- model SiOCH: methylated a-SiO2, 2.8 Si-CH3 nm⁻², 1.4 OH nm⁻², MoOCl4 adsorbed, 1.45 nm² surface unit cell: transition-state theory on rev-vdW-DF2//r2SCAN+rVV10 (remark: not checked against measurements; one patch of a glass that a learned potential made; the slab may have a lower form) Arrhenius activation energy of molecular desorption (250 °C) 0.55 eV, log10 of the rate constant of molecular desorption in s⁻¹ (150 °C) 10.9, log10 of the rate constant of molecular desorption in s⁻¹ (250 °C) 12.2, log10 of the rate constant of molecular desorption in s⁻¹ (350 °C) 13.0